Computed values

With MS-PBEl, we obtain for fluorite CaF<sub>2</sub> (relaxed from Immm) an energy relative to the fluorite structure of 0.02 meV/atom.
Calculations on cubic BaF<sub>2</sub> (Fm-3m, no. 225) (input structure in space group C2/m) with N12-SX (remark: doubtful: it includes the strain energy of another functional's geometry) yield an energy relative to the fluorite structure of 0.01 meV/atom.